A Zr-on-Ca substitution (ZrCa) in fluorite calcium fluoride (best-case growth conditions for incorporation, μ_Zr = 0 eV and μ_Ca = -2.43 eV with the elemental standard states as zero) was studied in r2SCAN with HSE06 band edges (remark: not checked against measurements), where its defect formation energy at the valence band maximum (q = -1) equals 10.52 eV and its defect formation energy at the valence band maximum (q = -2) equals 19.41 eV. V_O with added S near the a-Al2O3/a-SiO2 interface (0.6 Å from interface 1 on the amorphous Al2O3 side) was studied in HSE06 (remark: one site in one model; its depth differs with its charge), where its net spin moment of the cell at charge +3 equals 1 μB, its S–O bond length, the shortest bond of the S atom, in charge state +3 equals 1.603 Å, its IAO charge of the S atom, charge state +3 equals 0.60 e and its Hirshfeld spin moment of the S atom carrying the most spin, charge state +3 equals 0.68 μB. Within r2SCAN+rVV10, Mg-Hf co-doped wurtzite Al0.67Sc0.33N with 4.17% Mg and 4.17% Hf on the cation sites (σ = 0, Al28Sc16Hf2Mg2N48 SQS (one configuration), homogeneous P reversal, wurtzite → h-BN-like → inverted wurtzite) is found to have a cell volume per cation at the saddle point of 22.58 Å^3, a ratio of lattice constants c/a at the transition state of 1.294 and a computed bandgap (at the transition state) of 1.94 eV. Os diffusing by the vacancy mechanism in NiAl (nickel monoaluminide) (Pm-3m) (occupying the Ni lattice site, associated with a missing Ni atom) was studied in PBEsol on r2SCAN geometries (remark: the same calculation in r2SCAN missed its lab check), where its extrinsic diffusion activation energy (fixed vacancy concentration) equals 3.69 eV. Within r²SCAN, an In atom (bonded to 4 O; to 5 O without the defect; 2.54 Å from the defect) at an O vacancy (charge +2; the missing O was bonded to 1 In and 2 Zn; nearest metals Zn at 2.1 Å, Zn at 2.1 Å, In at 2.5 Å, In at 3.4 Å and Zn at 3.5 Å) in amorphous indium-zinc oxide (1:1 In:Zn) (remark: not checked against measurements; a learned potential made the glass; without the cell's charged background, about 0.2 eV higher per unit of positive charge; with the core hole its sign may differ) is found to have an initial-state In 1s core-level shift (CLS) from the mean In binding energy in the defect-free film of -0.04 eV and a ΔEB(In 1s, initial state) with respect to the same site in the defect-free cell of 0.11 eV. the reaction Al(Me-amd)(CH3)2* → Al(Me-amd)(CH3)* + CH3* on Al/Cu-terminated θ-CuAl2(101) (Me-amd: N,N'-dimethylacetamidinate) was studied in optB88-vdW//rev-vdW-DF2 (remark: the same calculation in rev-vdW-DF2 missed its lab check), where its activation energy (Ea) relative to the adsorbed reactant state equals 0.30 eV and its TS energy vs. gas-phase reactant equals -1.17 eV. Within r2SCAN+rVV10, a shorted capacitor of tetragonal (P4mm) PbZr0.5Ti0.5O3 (001) between V(001) electrodes (17 cation planes thick, ending in PbO, ordered alloy, bcc V strained to fit the film, single domain) (remark: this method missed its lab check; the electrode is strained by up to 5.3%; an interface reacted; includes any change in the interface's bonding) is found to have a change in electron barrier height on polarisation reversal (pointing away from the electrode minus towards it) of 0.36 eV and an effective screening length of the metal–ferroelectric interface of 0.020 Å. Within B3LYP-D4/C-PCM with no outer waters, [MoO(C2H6O7P2)(OH)(H2O)2] dissolved in water (distorted octahedral, doublet, ligand bound by 2 phosphoryl O, protonated at alcohol O and phosphoryl O ×2; ligand, in any protonation state: 1-hydroxyethane-1,1-diphosphonate) is found to have a bond length r(O-H) at the H bearing the most positive charge of 0.975 Å, a zero-point energy of 460.4 kJ mol⁻¹ and a Mo coordination number of 6. A free-standing [0001] NW (diameter 0.82 nm) of VSi2 (vanadium disilicide) (P6_222) (V9Si18 per period, 27 atoms in total) was studied in RPBE on rescaled r2SCAN geometries, where its Fermi-level DOS per atom equals 0.448 states/(eV atom). Within DD-RSH-CAM, a Li-on-Al substitution (LiAl) in ordered Ga0.125Al0.875N (Cm) (atomically ordered alloy, substitution at the 2a Wyckoff site, 4 neighbouring N atoms, average site–N distance 1.90 Å) is found to have a nearest-neighbour Li–N distance, charge state +4 of 1.88 Å, a lithium displacement from the lattice site in the +4 charge state of 1.75 Å, a nearest-neighbour Li–N distance, charge state +1 of 1.85 Å, a lithium displacement from the lattice site in the +1 charge state of 0.15 Å, a nearest-neighbour Li–N distance, charge state 0 of 1.88 Å and a lithium displacement from the lattice site in the 0 charge state of 0.23 Å. Within r2SCAN+rVV10, the reaction Si-N + HCl → Si-Cl + H-N of one molecule with one Si-N bond in amorphous silicon nitride with excess silicon and 13 at.% incorporated H (SiN:H, simulated as Si52N56H16) (at a typical 1.71 Å bond making Si–N–Si angles of 105° and 117°, target Si bonded to 4 N, leaving N to 3 Si) (remark: the glass is a bond-switching model; the attacked bond doesn't fully break) is found to have a ZPE(TS) − ZPE(free gas) − ZPE(empty glass) of 0.00 eV and a ZPE correction to the reaction energy (from the gas-phase molecule and pristine glass) of 0.17 eV. one Ta atom on free-standing monolayer 1H-MoS2 with one S vacancy in the top face, under 2% biaxial tensile strain was studied in r2SCAN+rVV10 (remark: not checked against measurements; from below, a trap on the path costs more to leave; leaving the opening costs more), where its energy barrier for penetration through the sheet from above, measured from the landing site equals 2.78 eV and its permeation barrier through the sheet from the lower side, relative to the adsorption site where the atom lands equals 1.51 eV.